First-principles data

Formula	Space group	System	Method	Remark	Result
amorphous WO3 with 4.1 OH per nm² (a model of tungsten's native oxide)	-	reaction O-H* + MoCl5 → O-MoCl4* + HCl at a full inhibitor layer of bis(dimethylamino)dimethylsilane (bound by SiMe2(NMe2)2 + 2 H* → SiC4H13N* + C2H7N; 2.0 per nm²), less one molecule per cell,, 1.46 nm² cell	optB88-vdW//r2SCAN+rVV10	not checked against measurements; a product has no bond to the surface, and might desorb; a surface atom is drawn up, over an unknown barrier; one patch of a glass that a learned potential made	ΔE_rxn (separated reactants → adsorbed products) -1.68 eV; overall reaction energy, separated reactants to separated products -1.39 eV
Si(001)/Si2N2O interface	-	Si dangling bond (backed by three Si, a centre of the Pb family) near the interface, 0.8 Å into the Si from interface 1, total charge 0, reaction: Si-H + HF → Si-F + H2	HSE06	one path at one site in one model; an end point may not be fully relaxed; not checked against measurements	FS energy vs. lone neutral passivated center and HF(g) -0.05 eV; ΔE of reaction, isolated reactants to isolated products -0.69 eV
brookite TiO2 alloyed with Ge on the Ti sublattice (6 Ge per 8 formula units)	-	one quasi-random structure, cell and atomic positions fully optimized	r2SCAN+rVV10	this method missed its lab check; these methods wrongly put other TiO2 phases below rutile; the brookite cell's phonons weren't tested	relative phase energy E − E(rutile) 121.2 meV per formula unit
clean Si(001)-2×1	-	reaction SiH3Cl(g) → SiH2Cl* + H* (dissociative adsorption; SiH2Cl goes to the Ge atom and H to the Si atom) at neighbouring atoms of two dimers in one row (bare Si and bare Ge), 2.36 nm² cell	RPBE//r2SCAN+rVV10	not checked against measurements; a state with two lone dangling bonds may have a lower, spin-polarized form	energy of the product relative to the separated reactants -0.95 eV
amorphous SiO2 surface bearing 4.1 OH groups per nm²	-	reaction O-H* + Hf(NMe2)4 → O-Hf(NMe2)3* + HNMe2 (Hf(NMe2)4 = tetrakis(dimethylamido)hafnium) at a full inhibitor layer of trimethoxy(propyl)silane (bound by Si(nPr)(OMe)3 + H* → SiC5H13O2* + CH4O; 2.8 per nm²), 1.45 nm² slab cell, gas phase at 10 Pa	transition-state theory on r2SCAN+rVV10	not checked against measurements; from a constrained structure, not a true saddle; one patch of a glass that a learned potential made; the slab has a lower form; with estimated vibrations	Arrhenius Ea of the reaction from the adsorbed state at 250 °C 2.22 eV; log10 of the pre-exponential factor for the reaction from the adsorbed state in s⁻¹ at 250 °C 9.9; log10 of the forward rate constant from the adsorbed state (s⁻¹) at 250 °C -11.4; log10 of the reaction probability per surface collision at 250 °C -25.1
bare Ru(0001)	-	Si atom (bonded to 3 C and Cl) of intact adsorbed SiMe3Cl, coverage 0.99 per nm²	RPBE ΔSCF on r2SCAN+rVV10 geometries	its lab check passed, but had no case like this; at best metastable, as a reacted form is lower	EB(Si 2p3/2) (EF = 0, calibrated to one experimental line) 101.20 eV
In-Ga-Zn oxide (amorphous, 1:1:2 metal atomic ratio)	-	H atom (of a hydroxyl; nearest O at 0.966 and 2.76 Å; its O has Ga at 1.89 Å (which has 4 O), Zn at 2.16 Å (3 O), In at 2.50 Å (6 O)) at interstitial H (charge -1; as a hydroxyl; nearest metals Ga at 2.5 Å, Zn at 2.8 Å, In at 2.9 Å, Ga at 3.0 Å and Zn at 3.3 Å)	LAK on r2SCAN geometries	such values missed their lab check, which had only other elements; a learned potential made the glass; metals trap two of the electrons, and in HSE06 such forms are almost never as stable as charge +1; includes a lasting rearrangement of the glass	quadrupolar coupling C_Q(²H) 0.301 MHz; quadrupolar asymmetry 0.05
vapor-phase conversion of MoOCl3 and AlI3 into MoOCl2I and AlClI2 by exchange of ligands	-	-	CCSD(T)//ωB97X-D3(BJ)	not checked against measurements	enthalpy change from reactants to products at 298 K -25.8 kJ mol⁻¹
beta-Si3N4	P63/m	S on N's site, on the N site with 3 Si neighbours at a mean 1.73 Å, net spin 0 μB at charge +1 and 1 μB at charge 0	HSE06	one charge is never the lowest (negative U); such values missed their lab check	Franck–Condon relaxation energy in charge state +1 after a vertical transition from charge state 0 2.71 eV
third transition state in the aqueous cleavage of the Zr-O bond of Zr(OH)2F-OZr(OH)3 (a cluster model of ZrO2) by H2O2 (keeping its O-O bond)	-	3 further explicit waters, etchant at 1 mol/L, a path on which the metal first binds the new group; at this point: Zr-O breaks	ωB97M-V/SMD//B3LYP-D4	-	WBI of the Zr–O bond to the leaving group 0.04; IAO net charge q(Zr) of the central atom 1.84 e; leaving-oxygen IAO charge -0.84 e
Ruddlesden-Popper-type Sr5Ti4O13	-	(001) film at -0.5% biaxial strain, space group Ccce, the ideal Ruddlesden-Popper cell's axes a ≤ b, single domain at 0 K and fixed strain	LDA	the same calculation in r2SCAN+rVV10 missed its lab check	smallest principal static dielectric constant εs,min 47.5; intermediate principal static dielectric constant 158; static dielectric constant κ along the highest-permittivity principal axis 168
Li2LaTa2O7	I4/mmm	r2SCAN structure	HSE06	-	ballistic conductance per unit area across the (001) plane 0.00742 ×10¹⁵ S/m²; ballistic conductance per unit area across the (100) plane 0.236 ×10¹⁵ S/m²; ballistic conductance per unit area across the (110) plane 0.247 ×10¹⁵ S/m²; ballistic conductance per unit area across the (101) plane 0.230 ×10¹⁵ S/m²; ballistic conductance per unit area across the (111) plane 0.244 ×10¹⁵ S/m²